{"formula": "orthorhombic TiCr2O5", "sg": "Cmcm", "xc": "r2SCAN+U", "isochoric specific heat at 298 K [J/(g K)]": 0.614}
{"formula": "tetragonal Al2CS", "sg": "I-42d", "xc": "r2SCAN meta-GGA", "isochoric specific heat at 298 K [J/(g K)]": 0.739}
{"formula": "trigonal Ca2BaP2", "sg": "P-3m1", "xc": "r2SCAN+rVV10", "isochoric specific heat at 298 K [J/(g K)]": 0.418}
{"formula": "cubic FeF3", "sg": "Fd-3m", "xc": "r2SCAN+U", "isochoric specific heat at 298 K [J/(g K)]": 0.731}
{"formula": "Ga2S3", "sg": "Cmc21", "xc": "r2SCAN+rVV10", "isochoric specific heat at 298 K [J/(g K)]": 0.473}
{"formula": "Cs2HgO2", "sg": "I4/mmm", "xc": "r2SCAN+rVV10", "isochoric specific heat at 298 K [J/(g K)]": 0.228}
{"formula": "orthorhombic Be2Zn2K2Si3O11", "sg": "Imma", "xc": "r2SCAN meta-GGA", "isochoric specific heat at 298 K [J/(g K)]": 0.684}
{"formula": "Na4La3CeS8", "sg": "R-3m", "xc": "r2SCAN+rVV10", "isochoric specific heat at 298 K [J/(g K)]": 0.415}
{"formula": "orthorhombic CaSrGe", "sg": "Pnma", "xc": "r2SCAN meta-GGA", "isochoric specific heat at 298 K [J/(g K)]": 0.361}
{"formula": "monoclinic CuB2F8", "sg": "C2/m", "xc": "r2SCAN+rVV10", "isochoric specific heat at 298 K [J/(g K)]": 0.796}
{"formula": "monoclinic La2NI3", "sg": "C2/m", "xc": "r2SCAN+rVV10", "isochoric specific heat at 298 K [J/(g K)]": 0.210}
{"formula": "monoclinic Zn2Ba2P2O", "sg": "C2/m", "xc": "r2SCAN meta-GGA", "isochoric specific heat at 298 K [J/(g K)]": 0.336}